Calculated properties

| compound | space group | functional | remark | net spin moment [Bohr magnetons per atom] |
|---|---|---|---|---|
| ScIr2In | P4/mmm, No. 123 | r²SCAN | - | 0.00 |
| LiGd2RuO6 | P2_1/c, No. 14 | r²SCAN | - | 0.00 |
| Li4GeS4 (lithium orthothiogermanate) | Pnma, No. 62 | r2SCAN+rVV10 | - | 0.00 |
| TiSi26C27 | F-43m, No. 216 | r2SCANh | - | 0.00 |
| SiS4O14 | P2_1/c, No. 14 | r²SCAN | - | 0.00 |
| Mn2Ti3O8 | C2/m | HSE06 | - | 0.00 |
| Cd2P2Se6 (cadmium phosphorus triselenide) | R-3, No. 148 | HSE06+D3 | - | 0.00 |
| LiCaP | Pnma, No. 62 | optB86b-vdW | - | 0.00 |
| Th4GeSb3 | P2/c, No. 13 | r²SCAN | - | 0.00 |
| Na6MgTi3Si2O8(PO4)4 | P1, No. 1 | r²SCAN | - | 0.00 |
| Y2GaSn | P2_1/m, No. 11 | r2SCAN+rVV10 | the magnetic order is undecided | 0.08 |
| Ca3CuAg2 | Pnma | r2SCAN+rVV10 | - | 0.00 |
| rosiaite-type strontium metaantimonate | - | r2SCAN+rVV10 | - | 0.00 |
| Cu2GeTeS2 | Imm2, No. 44 | HSE06 | - | 0.00 |
| Sc2C (discandium carbide) | P-3m1, No. 164 | r2SCAN+D4 | - | 0.00 |
| Ruddlesden-Popper Ba2ZrO4 | I4/mmm | HSE06 | - | 0.00 |